First-principles data

r2SCAN+rVV10 run on α-quartz SiO2(0001) with 9.7 geminal silanols per nm², etch step (*O)2SiF2 + NH3(g) → (*O)SiF2(NH2) + *OH (NH3 breaking the Si-O back bond), 1.44 nm² cell finished: length of the new Si-N bond in the product = 1.72 Å, length of the new O-H bond in the product = 0.97 Å